First-principles data

a-InGaZnO4 (low density, 5.24 g/cc), O atom (neighbours Ga at 1.87 Å (which has 4 O), Zn at 1.96 Å (4 O), In at 2.04 Å (5 O)), no defects, quench #3, broadening = 1 eV, energy calibrated to expt. ZnO peak
functional: LAK with a full core hole on r2SCAN geometries
remark: such values missed their lab check; a learned potential made the glass
onset of the O K-edge absorption (where the cross-section reaches 0.25 Mb): 531.91 eV
centroid of the O K-edge absorption (over 528 to 548 eV): 538.26 eV
peak energy of the O K-edge absorption (1st of 5 peaks): 533.5 eV
peak energy of the O K-edge absorption (2nd of 5 peaks): 536.0 eV
peak energy of the O K-edge absorption (3rd of 5 peaks): 538.9 eV
peak energy of the O K-edge absorption (4th of 5 peaks): 543.7 eV

amorphous oxide with a metal composition of In:Ga:Zn = 1:3:6, O atom (neighbours Ga at 1.85 Å (which has 3 O), Zn at 1.99 Å (4 O), In at 2.17 Å (5 O); 2.41 Å from the defect) at an O vacancy (charge 0; the missing O was bonded to 1 In, 2 Ga and 1 Zn; nearest metals Ga at 1.7 Å, Ga at 1.7 Å, Zn at 1.8 Å, In at 2.7 Å and Ga at 3.2 Å), broadened by 1 eV, energy scale aligned to the experimental peak of ZnO
functional: r2SCAN with half a core hole
remark: such values missed their lab check; a learned potential made the glass
onset of the O K-edge absorption (where the cross-section reaches 0.25 Mb): 531.17 eV
centroid of the O K-edge absorption (over 528 to 548 eV): 538.54 eV
peak energy of the O K-edge absorption (1st of 2 peaks): 534.8 eV
peak energy of the O K-edge absorption (2nd of 2 peaks): 540.6 eV